Computed values

α-cristobalite SiO2(101) with 4.9 single silanols per nm², loss peak (mostly the symmetric C-H stretch of CH3 bonded to N) in the infrared difference spectrum (after less before, reacting groups only, field normal to the surface, 20 cm-1 line width) of the step O-Mo(NMe2)3* → O-MoH(NMe2)2* + MeN=CH2 (earlier: Mo(NMe2)4 binds at O-H and loses NMe2 as HNMe2), 1.6 nm² cell
functional: r2SCAN+rVV10
remark: not checked against measurements; the product may have lower forms
loss of infrared intensity per cell, expressed as that of a single line of equal height: 240 km/mol